Computed values

According to LDA, NaIrSe2 [#160] has a calculated direct band gap of 0.623 eV.